Computed values

r2SCAN+rVV10 run on Ru(0001) (clean), band of the rock of CH3 bonded to N (mixed with the antisymmetric N-C stretch of CH3 bonded to N; the 2nd highest in wavenumber of 4 such; 10 modes per cell) at the reacting site after the step Hf(NMe2)4 → Hf(NMe2)3* + NMe2*, 1.0 nm² per periodic cell (remark: such values missed their lab check in r2SCAN+rVV10; the product may have lower forms) finished: minimum harmonic wavenumber among the band's modes = 1046 cm^-1, ν̃_harm of the band's highest-wavenumber component = 1145 cm^-1
r2SCAN+rVV10 run on a-InGaZnO₄ (6.9 OH/nm²), band of the bend of OH bonded to Ga and In (the 3rd highest in wavenumber of 4 such; 2 modes per cell) at the reacting site before the step O-H* + O-AlCl2* → (O)2AlCl* + HCl (earlier: AlCl3 monomer binds at O-H and loses Cl as HCl), 1.2 nm² per periodic cell (remark: such values missed their lab check in r2SCAN+rVV10; one small patch, and a learned potential made the glass; other bonds also changed, which the equation doesn't show) finished: minimum harmonic wavenumber among the band's modes = 832 cm^-1, ν̃_harm of the band's highest-wavenumber component = 860 cm^-1, harmonic wavenumber for polarization perpendicular to the surface = 857 cm^-1, harmonic vibrational frequency (E ∥ surface) = 848 cm^-1
r2SCAN+rVV10 run on hydroxylated m-HfO₂(1̄11) with 2.3 terminal and 2.3 bridging OH groups per nm², band of the symmetric stretch of H bonded to Hf and Si (mixed with the antisymmetric stretch of H bonded to Hf and Si; 2 modes per cell) at the reacting site after the step O-H* + SiH3(NSi2H6) → O-SiH3* + disilazane, 1.3 nm² per periodic cell (remark: such values missed their lab check in r2SCAN+rVV10; the product may have lower forms) finished: minimum harmonic wavenumber among the band's modes = 1324 cm^-1, ν̃_harm of the band's highest-wavenumber component = 1352 cm^-1
r2SCAN+rVV10 run on Ge(100)-(2×1):H,OH (one of each per dimer, OH at the same end of every dimer in a row), band of the Ge-O stretch of OH bonded to Ge (2 modes per cell) at the reacting site after the step O-H* + Hf(NEtMe)4 → O-Hf(NEtMe)3* + HNEtMe, 1.3 nm² per periodic cell (remark: the product may have lower forms) finished: minimum harmonic wavenumber among the band's modes = 658 cm^-1, ν̃_harm of the band's highest-wavenumber component = 665 cm^-1
r2SCAN+rVV10 run on OH-terminated α-cristobalite SiO₂(101) with 4.9 single Si-OH groups per nm², band of the bend of OH bonded to Si (mixed with the C-C stretch of CH3 bonded to C; rock of CH3 bonded to C; 2 modes per cell) at the reacting site after the step O-SiMe3* + AlMe2(OiPr) → O-AlMe(OiPr)* + SiMe4 (earlier: SiMe3(NMe2) binds at O-H and loses NMe2 as HNMe2), 1.6 nm² per periodic cell (remark: such values missed their lab check in r2SCAN+rVV10; the product may have lower forms) finished: minimum harmonic wavenumber among the band's modes = 1148 cm^-1, ν̃_harm of the band's highest-wavenumber component = 1156 cm^-1
r2SCAN+rVV10 run on uncovered GaAs(110), band of the antisymmetric deformation of CH3 bonded to Si (mixed with the antisymmetric deformation of CH3 bonded to N; umbrella of CH3 bonded to N; 7 modes per cell) at the reacting site after the step SiMe3(NMe2) → SiMe3* + NMe2*, 1.4 nm² per periodic cell (remark: the product may have lower forms) finished: minimum harmonic wavenumber among the band's modes = 1417 cm^-1, ν̃_harm of the band's highest-wavenumber component = 1454 cm^-1
r2SCAN+rVV10 run on (0001) surface of β-Si₃N₄ bearing 6.0 NH₂ and 6.0 NH per square nanometer, band of the antisymmetric deformation of CH3 bonded to C (mixed with the bend of CH bonded to two C and Ru; 3 modes per cell) at the reacting site after the step N-H* + Ru(EtCp)(dmpd) → N-Ru(EtCp)* + Hdmpd (dmpd = 2,4-dimethylpentadienyl), 1.5 nm² per periodic cell (remark: such values missed their lab check in r2SCAN+rVV10; the product may have lower forms) finished: minimum harmonic wavenumber among the band's modes = 1473 cm^-1, ν̃_harm of the band's highest-wavenumber component = 1493 cm^-1, harmonic wavenumber for polarization perpendicular to the surface = 1477 cm^-1, harmonic vibrational frequency (E ∥ surface) = 1487 cm^-1
r2SCAN+rVV10 run on diamond C(111):H surface (one H per top-layer C), band of the antisymmetric deformation of CH3 bonded to N (mixed with the umbrella of CH3 bonded to N; 12 modes per cell) at the reacting site after the step C-H* + Hf(NMe2)4 → C-Hf(NMe2)3* + HNMe2, 0.9 nm² per periodic cell (remark: the product may have lower forms) finished: minimum harmonic wavenumber among the band's modes = 1451 cm^-1, ν̃_harm of the band's highest-wavenumber component = 1502 cm^-1, harmonic wavenumber for polarization perpendicular to the surface = 1466 cm^-1, harmonic vibrational frequency (E ∥ surface) = 1475 cm^-1
r2SCAN+rVV10 run on Si(100)-(2×1):H,OH (one of each per dimer, OH at the same end of every dimer in a row), band of the Si-H stretch of SiH bonded to three Si (2 modes per cell) at the reacting site after the step O-H* + O-MoO2Cl* → (O)2MoO2* + HCl (earlier: MoO2Cl2 binds at O-H and loses Cl as HCl), 1.2 nm² per periodic cell (remark: the product may have lower forms) finished: minimum harmonic wavenumber among the band's modes = 2174 cm^-1, ν̃_harm of the band's highest-wavenumber component = 2181 cm^-1
r2SCAN+rVV10 run on bare hexagonal La2O3(0001), band of the umbrella of CH3 bonded to Si (3 modes per cell) at the reacting site after the step SiMe3(NMe2) → SiMe3* + NMe2*, 1.2 nm² cell (remark: such values missed their lab check in r2SCAN+rVV10; the product may have lower forms) finished: minimum harmonic wavenumber among the band's modes = 1267 cm^-1, ν̃_harm of the band's highest-wavenumber component = 1279 cm^-1, harmonic wavenumber for polarization perpendicular to the surface = 1277 cm^-1, harmonic vibrational frequency (E ∥ surface) = 1269 cm^-1
r2SCAN+rVV10 run on Ni(111) (clean), band of the Ni-O stretch of O bonded to Mo and Ni (2 modes per cell) at the reacting site after the step MoO2Cl2 → MoO2Cl* + Cl*, 0.8 nm² per periodic cell (remark: such values missed their lab check in r2SCAN+rVV10; the product may have lower forms) finished: minimum harmonic wavenumber among the band's modes = 325 cm^-1, ν̃_harm of the band's highest-wavenumber component = 358 cm^-1
r2SCAN+rVV10 run on Ir(111) (clean), band of the C-C stretch of CH bonded to two C and Ru (the higher in wavenumber of 2 such; 2 modes per cell) at the reacting site after the step RuCp2 → Ru(C5H5)* + C5H5*, 1.0 nm² per periodic cell (remark: such values missed their lab check in r2SCAN+rVV10; the product may have lower forms) finished: minimum harmonic wavenumber among the band's modes = 1371 cm^-1, ν̃_harm of the band's highest-wavenumber component = 1375 cm^-1